Computed values

r2SCAN gives antipolar orthorhombic (Pbca) ZrO2 with Al on 6.25% of the cation sites and compensating vacancies on 1.56% of the O sites, the dopants filling adjacent cation planes in turn normal to the polar phase's c axis (supercell of Zr30Al2O63, σij = 0 for all components) (remark: not checked against measurements) an energy relative to the polar Pca21 phase of 8.1 meV per formula unit.

HSE06 ΔSCF on r²SCAN+rVV10 geometries predicts that a surface Zn atom (bonded to 5 O; 1.1 Å below the adsorbate-free surface's top heavy atom) beside intact adsorbed N2H4 on hydroxylated wurtzite ZnO(0001) (5.6 bridging OH/nm²) (areal coverage of 0.92 per square nanometer) (remark: the slab has an unscreened polarization field; the slab's own field lowers the top's lines by roughly 0.2 eV against the substrate's; a bond of the surface opens) has a core-level Zn 2p3/2 binding-energy shift (relative to the substrate's own line) of 0.18 eV.

RPBE//rev-vdW-DF2 gives Cu(acac)2* → Cu(acac)* + acac* on CH3-modified Al-terminated θ-CuAl2(001) (CH3 coverage 3.8 nm⁻²) (1.83 nm² cell, acac: acetylacetonate) (remark: the surface itself rearranges; the search may have missed a lower arrangement of the layer; the clean surface's value is doubtful) an energy of the transition state less that on the clean surface, both relative to the gas of 1.11 eV.

r2SCAN gives chlorine at an interstitial site complexed with a substitutional arsenic impurity (Cl_i–As_Si) in diamond cubic Si (total magnetic moment 0 μB for q = +2 and 1 μB for q = +1) (remark: one charge is never the lowest (negative U); the pair isn't bound at some charges; such values missed their lab check) a relaxation energy (charge +2, from the geometry of charge +1) of 0.21 eV, a Huang Rhys factor (charge +2, from the geometry of charge +1) of 8.5, an effective phonon energy (charge +2, along the +2/+1 configuration coordinate) of 25 meV, a relaxation energy (charge +1, from the geometry of charge +2) of 0.12 eV, a Huang Rhys factor (charge +1, from the geometry of charge +2) of 6.5 and an effective phonon energy (charge +1, along the +2/+1 configuration coordinate) of 19 meV.

DD-RSH-CAM gives magnesium-site cerium (Ce_Mg) in ordered Mg0.5Zn0.5O (Pmc2_1) (alloy with an ordered atomic arrangement) (remark: not checked against measurements) a zero phonon line (hole capture at charge +1) of 3.13 eV, a relaxation energy (hole capture at charge +1) of 1.36 eV, a mean phonon energy (hole capture at charge +1) of 71 meV, a lower bound on the Huang Rhys factor (hole capture at charge +1) of 19.3, a classical barrier to nonradiative capture (hole capture at charge +1) of 0.57 eV and an emission peak if radiative (hole capture at charge +1) of 1.77 eV.

r²SCAN molecular dynamics gives a recoiling C atom in SiC (P63mc) (4H polytype, on one of the polytype's inequivalent sites, bonded to 4 Si, 192-atom cell at 0 K, kicked along [0.01 0.04 -0.05 1], 69° from pointing at a bonded neighbour, on a line that passes 0.1 Å from the Si atom 3.1 Å ahead, one trajectory after a recoil of 67.5 eV) a potential energy over the perfect crystal's (at 24.01 fs) of 37.67 eV, a potential energy over the perfect crystal's (at 35.81 fs) of 35.95 eV, a potential energy over the perfect crystal's (at 53.39 fs) of 51.29 eV, a potential energy over the perfect crystal's (at 80.73 fs) of 47.75 eV, a potential energy over the perfect crystal's (at 121 fs) of 32.89 eV and a potential energy over the perfect crystal's (at 181.81 fs) of 29.47 eV.

r2SCAN gives an O atom (neighbours Zn at 2.03 Å (which has 5 O), In at 2.05 Å (4 O), In at 2.11 Å (4 O); 2.75 Å from the defect) at an O vacancy holding two H (charge 0; as two H on metals; the missing O was bonded to 4 In; nearest metals In at 2.1 Å, In at 2.2 Å, In at 2.3 Å, In at 2.4 Å and Ga at 3.2 Å) in amorphous In-Ga-Zn oxide (In:Ga:Zn = 4:1:1) (remark: not checked against measurements; a learned potential made the glass; with the core hole its sign may differ) an initial-state O 1s binding-energy shift (relative to its element's mean in the defect-free film) of 0.00 eV and an initial-state O 1s binding-energy shift (relative to the same atom without the defect) of 0.36 eV.

LC-ωPBE-D3(BJ)/SMD//B3LYP-D4 gives aqueous cleavage of the Si-P bond in Si(OH)3-PH2 (cluster model of phosphorus-doped silicon) by HF2⁻ (microsolvated by 3 extra waters, 1 mol/L etchant, associative route, not the most favorable path found) (remark: this method missed its lab check) a Gibbs energy barrier at 25 °C (largest rise from the reactants or any minimum reached first) of 53.3 kJ/mol.